Simulation summary

* RuLiO$_3$ (P2$_1$/m, No. 11): MACE-MPA-0 (machine-learned potential) (remark: doubtful: it relaxed to a cell whose proportions differ from the given one's by over 8%) lowest optical phonon at the zone centre (negative if imaginary) 63.30 cm⁻¹
* SnPbSSe (Cm, No. 8): GGA-PBEsol lowest optical phonon at the zone centre (negative if imaginary) 34.06 cm⁻¹
* MgCaSi$_2$P$_4$ (I$\bar{4}$, No. 82): GGA-PBEsol lowest optical phonon at the zone centre (negative if imaginary) 96.60 cm⁻¹
* GaNi$_2$Sc$_4$Ge$_4$ (C2/m, No. 12): GGA-PBEsol lowest optical phonon at the zone centre (negative if imaginary) 80.94 cm⁻¹